* V_O+F near the SiO₂/Si₀.₇₅Ge₀.₂₅(001) interface, with the Si₀.₇₅Ge₀.₂₅ strained to Si, distance from interface 1 into the amorphous SiO₂: 5.6 Å: DFT-HSE06 (remark: one site in one model; not checked against measurements) F binding energy, E_F at the top of the Si₀.₇₅Ge₀.₂₅ valence band, reference interstitial F 5.3 Å into amorphous SiO₂, positive when bound 2.34 eV, fluorine binding energy relative to the interstitial 5.3 Å inside amorphous SiO₂, with the Fermi level at the middle of the Si₀.₇₅Ge₀.₂₅ band gap (positive if bound) 1.42 eV, F binding energy, E_F at the bottom of the Si₀.₇₅Ge₀.₂₅ conduction band, reference interstitial F 5.3 Å into amorphous SiO₂, positive when bound 0.66 eV